zinc-blende GaP in F-43m, antimony incorporated on the gallium sublattice, charge -1, spin 1/2, about C3v symmetry, nucleus: P with 4 Ga at 2.36 to 2.37 Å, 3.85 Å from the atom with the most spin, mean of 3 alike by HSE06 hybrid DFT (remark: the isotropic part lacks core polarization) -> ³¹P A-tensor principal component of least magnitude 50.1 MHz, ³¹P A-tensor principal component of second-largest magnitude 50.2 MHz, ³¹P HFC Azz (principal value of largest magnitude) 56.0 MHz
zinc-blende InP, gallium incorporated on the phosphorus sublattice, charge 0, spin 1, about C3v symmetry, nucleus: P with 4 In at 2.53 to 2.56 Å, 4.34 Å from the atom with the most spin, mean of 3 alike by HSE06 hybrid DFT (remark: the ground state is unsure; the isotropic part lacks core polarization) -> ³¹P A-tensor principal component of least magnitude 1.67 MHz, ³¹P A-tensor principal component of second-largest magnitude 3.01 MHz, ³¹P HFC Azz (principal value of largest magnitude) 17.8 MHz